Simulation summary

r2SCAN predicts that hexagonal MnNi2S3 (P63/mmc) has a V/N of 15.0 Å^3/atom.